Simulation summary

Crystal, Symmetry, Method, Remark, C44 [GPa]
rhombohedral La2ScAlO6, "R-3, No. 148", SevenNet-l3i5 (machine-learned potential), doubtful: the cell is unstable against strain in DFT, 64.09